the second transition state in the aqueous oxidation of the Si-H bond of SiH-H on an edge of a ten-atom cage cut from silicon and capped with H, as on a (100) face (a cluster model of silicon) by H2O2 with F⁻, 3 further explicit waters, etchant at 1 mol/L, its parts already together, multistep oxidation; at this point: H-O forms, Si-H breaks, O-O breaks and H transfer by B3LYP-D4/C-PCM → d(Si–H) for the bond to the leaving group 1.563 Å, absolute value of the imaginary frequency 681 cm^-1
trigonal Pd2Al3 [P-3m1], unsupported 0.52-nm-thick nanosheet with (0001) faces, made, atomic layers: 5, termination: Al on Pd (both surfaces), as-cut outer layer spacing: 1.02 Å by r2SCAN (remark: not checked against measurements) → energy per atom relative to the bulk crystal at 0 K 0.590 eV per atom, effective surface energy γ_eff at 0 K (excess energy per nominal area) 1.53 J m⁻²
interstitial O in amorphous In-Ga oxide (In:Ga = 1:1), at a site where it rests at charge 0 as a peroxide ion, with O bonded to Ga at 1.89 Å, In at 2.21 Å, and O bonded to In at 2.15 Å, Ga at 2.27 Å, In at 2.37 Å by DD-PBE0 (remark: a learned potential made the glass; not checked against measurements, and a related check on crystals missed; a single hole may be bound too weakly; one site in one model) → U_eff -0.13 eV
α-cristobalite SiO2(101) with 4.9 single silanols per nm², adsorbed product of the step O-H* + Mn(EtCp)2 → O-Mn(EtCp)* + EtCpH, coverage 0.61 per nm² by r2SCAN on r2SCAN+rVV10 geometries (remark: the product may have lower forms) → adsorbate-induced vacuum level shift relative to the adsorbate-free surface -0.09 eV
cubic GaAs, As on the Ga site complexed with H at an interstitial site (As_Ga–H_i), charge 0, spin 1/2, about C3v symmetry, nucleus: As with 3 Ga at 2.43 Å, 4.06 Å from the atom with the most spin by PBEsol on HSE06 geometries (remark: this charge is never the stable one; the isotropic part lacks core polarization; in a test radical the isotropic part was over 25% off the all-electron value) → A_iso(⁷⁵As) 80.5 MHz, b(⁷⁵As) (anisotropic hf term, A∥ = a + 2b) 21.8 MHz
monoanion [Hg(C2O4)(OH)(H2O)]⁻ in water solution, distorted seesaw, singlet, ligand bound by 2 carboxyl O; ligand, in any protonation state: oxalate by B3LYP-D4/C-PCM with no outer waters → highest harmonic vibrational frequency 3843 cm^-1
amorphous InGaO_x (In/Ga = 1/5), O atom (of those within 4 Å) whose 1s level changes most at an O vacancy (charge +2) by r2SCAN with a full core hole (remark: such values missed their lab check; a learned potential made the glass; some sites aren't minima in HSE06; most sites include a lasting rearrangement of the glass) → mean E_onset at the O K edge (4 sites bonded to 2 In + 2 Ga, threshold 0.25 Mb, broadening 1 eV, calibrated to expt. ZnO peak) 532.54 eV, mean E_onset at the O K edge (6 sites bonded to 1 In + 2 Ga, threshold 0.25 Mb, broadening 1 eV, calibrated to expt. ZnO peak) 532.37 eV, centroid of the O K-edge X-ray absorption spectrum between 528 and 548 eV, broadened by 1 eV, aligned to the experimental peak of ZnO and averaged over 38 sites 538.61 eV, lowest of 38 site-resolved oxygen K-edge absorption centroids (taken from 528 to 548 eV, spectra broadened by 1 eV and calibrated to the experimental ZnO peak) 538.06 eV, centre of gravity of the oxygen K-edge X-ray absorption from 528 to 548 eV, with 1 eV broadening and the energy scale set by the measured ZnO peak, largest of 38 site values 539.23 eV, 1σ scatter in the centre of gravity of the oxygen K-edge absorption among 38 sites 0.25 eV
amorphous indium gallium zinc oxide with an atomic ratio of In:Ga:Zn = 1:2:1, O atom (bonded to 2 In and 1 Ga; 3.08 Å from the defect) at an O vacancy (charge +2; the missing O was bonded to 2 In and 1 Ga; nearest metals Ga at 2.4 Å, In at 2.4 Å, In at 2.4 Å, Zn at 3.0 Å and In at 3.6 Å) by LAK on r2SCAN geometries (remark: such values missed their lab check; a learned potential made the glass) → ¹⁷O QCC (C_Q) 6.30 MHz
zircon-type HfSiO4, La substituting for Hf (La_Hf), total spin moment of 2 μB in the +1 charge state and 1 μB in the 0 charge state by DD-r2SCAN (remark: such values missed their lab check) → relaxation energy in charge state +1, from the equilibrium geometry of charge state 0 0.97 eV, Huang–Rhys factor for lattice relaxation after the charge-state change 0 → +1, evaluated in charge state +1 27, energy of the effective phonon mode at charge +1, 1D configuration coordinate for the +1/0 transition 28 meV, relaxation energy in charge state 0, from the equilibrium geometry of charge state +1 1.77 eV, Huang–Rhys factor for lattice relaxation after the charge-state change +1 → 0, evaluated in charge state 0 50, energy of the effective phonon mode at charge 0, 1D configuration coordinate for the +1/0 transition 31 meV
amorphous indium gallium zinc oxide with an atomic ratio of In:Ga:Zn = 2:1:1, O atom (bonded to 1 In and 3 Zn; 3.33 Å from the defect) at interstitial H (charge +1; as a hydroxyl; nearest metals Zn at 2.5 Å, In at 2.6 Å, Zn at 2.7 Å, Ga at 2.9 Å and Zn at 2.9 Å) by LAK on r2SCAN geometries (remark: such values missed their lab check; a learned potential made the glass; includes a lasting rearrangement of the glass) → ¹⁷O QCC (C_Q) -1.22 MHz
TS3 for Ti–O cleavage by H3PO4 in the TiO2 cluster model Ti(OH)3-OTi(OH)3 in aqueous solution, no further explicit waters, etchant at 1 mol/L, a path on which the metal first binds the new group; at this point: Ti-O breaks by B3LYP-D4/C-PCM → d(Ti–O) for the bond to the leaving group 2.927 Å, absolute value of the imaginary frequency 94 cm^-1
GaN(10-10) (bare), band of the skeletal bend at N bonded to two C and two Ga (mixed with the skeletal bend at Ga bonded to four N; the lower in wavenumber of 2 such; one mode per cell) at the reacting site after the step Hf(NMe2)4 → Hf(NMe2)3* + NMe2*, cell covering 1.0 square nanometres by PBEsol (remark: not checked against measurements; the product may have lower forms) → per-cell infrared absorption intensity for light polarized normal to the surface 0.0 km/mol
single Ag adatom on bare CoSi2(111), ending in a Si-Co-Si trilayer by rev-vdW-DF2 (remark: the same calculation in r2SCAN+rVV10 missed its lab check on barriers) → minimum activation energy for surface diffusion by hopping 0.395 eV
β-Ga2O3, Mg substituting for Ga complexed with Si substituting for Ga (Mg_Ga–Si_Ga), charge 0, on the Ga site with 6 O at 1.94 to 2.07 Å and the Ga site with 4 O at 1.84 to 1.87 Å, atom: Mg with 6 O at 2.00 to 2.12 Å, part of the defect by HSE06 ΔSCF on r2SCAN geometries (remark: such values missed their lab check, which had only other elements; the frozen core may make Mg's shifts 10 to 20% too large) → ΔEB(Mg 2p) relative to Mg_Ga (q = -1) 0.55 eV
hydroxylated monoclinic HfO2(-111), with 2.3 terminal OH, 2.3 bridging OH and 2.3 H2O per nm², Hf atom (bonded to 4 N, and to O of the surface) of intact adsorbed Hf(NEtMe)4, coverage 0.76 per nm² by r2SCAN ΔSCF on r2SCAN+rVV10 geometries (remark: its lab check passed, but had no case like this; at best metastable, as a reacted form is lower; a bond of the surface opens; less sure for a transition metal in a compound) → Hf 4f7/2 chemical shift referenced to the substrate's own Hf 4f7/2 line -0.68 eV, initial-state Hf 4f7/2 chemical shift referenced to the substrate signal -0.60 eV, final-state (screening) contribution to the Hf 4f7/2 binding energy shift from the substrate line -0.08 eV
cubic Ru [Fm-3m], held under 8 GPa hydrostatic compression by r2SCAN → lattice parameter along the a axis 3.756 Å
H-passivated Ge(100)-2×1 surface made up of H–Ge–Ge–H dimers, band of the C-H stretch of CH3 bonded to N (the lower in wavenumber of 2 such; one mode per cell) at the reacting site after the step Ge-H* + Hf(NEtMe)4 → Ge-NEtMe* + HfH(NEtMe)3, cell covering 1.3 square nanometres by r2SCAN+rVV10 (remark: the product may have lower forms) → mean bond distance of the stretching bonds 1.103 Å, k∥ (Cartesian, interatomic, along the bond) 27.0 eV/Å²
an Al vacancy near the interface of pseudomorphic Al0.25Ga0.75N on GaN(0001), 6.1 Å into the Al0.25Ga0.75N from interface 2, the N face, (000-1), of GaN against Al0.25Ga0.75N, at a site bonded to 4 N by HSE06 (remark: one site in one model; this method missed its lab check) → isotropic HFCC (14N) of the atom with the largest spin population, charge state -2 38.1 MHz
hexagonal Pd2Si [P-62m], Zn in solid solution, chemical-potential range limited by precipitation of the pure elements or by vacancies forming spontaneously, without other compounds as competing phases by PBEsol on r2SCAN geometries (remark: not checked against measurements; this route is in doubt) → activation energy for interstitial diffusion at equilibrium under Pd-rich conditions, referenced to the most stable site 5.05 eV, activation energy for interstitial diffusion at equilibrium under Si-rich conditions, referenced to the most stable site 3.94 eV
amorphous indium gallium zinc oxide with an atomic ratio of In:Ga:Zn = 1:4:1, Ga atom (bonded to 4 O; 3.13 Å from the defect) at interstitial H (charge -1; as H on metal; nearest metals Ga at 1.7 Å, Zn at 1.9 Å, Zn at 2.6 Å, Ga at 3.1 Å and Ga at 3.3 Å) by r2SCAN (remark: not checked against measurements; a learned potential made the glass; usually not the lowest form at this charge; without the cell's charged background, about 0.2 eV higher per unit of positive charge; with the core hole its sign may differ) → initial-state gallium 1s core-electron binding energy minus its mean value in the film without defects 0.39 eV, initial-state Ga 1s core-level binding energy shift relative to the same atom in the defect-free structure -0.01 eV
bixbyite In2O3(111) with a bridging hydroxyl coverage of 3.4 OH/nm², reaction O-H* + ZrCp(NMe2)3 → O-Zr(C5H5)(NMe2)2* + HNMe2 (first ligand exchange), cell cross-section 1.78 nm² parallel to the surface by r2SCAN+rVV10 → d(H–N) at the TS (bond formed) 1.36 Å, d(Zr–O) at the TS (bond formed) 2.10 Å, TS bond length of the O–H bond that is cleaved 1.16 Å, TS bond length of the Zr–N bond that is cleaved 2.28 Å, lower bound on the size of the imaginary frequency along the reaction coordinate at the TS 551 cm^-1
hydroxylated α-Al2O3(0001), with 5.1 terminal OH and 5.1 bridging OH per nm², recoil ejection of Al(OH) from the surface, 14.98 eV of recoil energy imparted along the outward normal to the entire Al(OH) moiety, attached via 3 Al–O bonds with its Al lying 2.31 Å beneath the topmost atom, 1.37 nm² simulation cell, 0 K, single run by r2SCAN molecular dynamics → Al(OH) kinetic energy perpendicular to the surface at 6.62 fs 13.07 eV, Al(OH) kinetic energy perpendicular to the surface at 13.56 fs 9.35 eV, Al(OH) kinetic energy perpendicular to the surface at 23.37 fs 5.01 eV, Al(OH) kinetic energy perpendicular to the surface at 35.37 fs 2.25 eV, Al(OH) kinetic energy perpendicular to the surface at 54.87 fs 1.15 eV, Al(OH) kinetic energy perpendicular to the surface at 80.32 fs 0.70 eV
dissociative step Si2Cl6* → 2 SiCl3* on the Si-terminated NbSi2(10-12) slab precovered to 13.7 F nm⁻², 1.53 nm² of surface per periodic cell by rev-vdW-DF2 (remark: this method missed its lab check on clean surfaces' barriers; the surface itself rearranges; the barrier may be too high, as the path starts above the reactants' lowest state; the layer rearranges into a higher form than its reference, and a lower one may exist; may include a further rebuilding of the surface; no saddle, and the path may rise further) → energy barrier of the proposed pathway from the adsorbed reactant 3.33 eV
zinc blende GaN with Li on 12.5% of the cation sites and Ta on 12.5% of the cation sites, stress-free, one quasi-random Ga36Li6Ta6N48 cell by PBEsol (remark: not checked against measurements) → total energy difference with respect to the wurtzite phase -47.3 meV per formula unit